Calculated properties

| formula | symmetry | method | result |
|---|---|---|---|
| SrAsH | R3m | r2SCAN with independent particles and r2SCAN's gap | electronic permittivity by independent particles 6.61; spread of the onset of absorption between polarisations 0.09 eV |
| Li2Cd3SiAs4 | I-42m | r2SCAN with independent particles and r2SCAN's gap | electronic permittivity by independent particles 11.11; spread of the onset of absorption between polarisations 0.05 eV |
| CdAs2O6 | P-31m | r2SCAN with independent particles and HSE06's gap | electronic permittivity by independent particles 3.60; Abbe number 45.8; spread of the onset of absorption between polarisations 0.23 eV; absorption coefficient at 589 nm 0.00 per μm |
| Na2Li2SrP2 | R-3m | r2SCAN+rVV10 with independent particles and r2SCAN+rVV10's gap | electronic permittivity by independent particles 6.87; spread of the onset of absorption between polarisations 0.24 eV |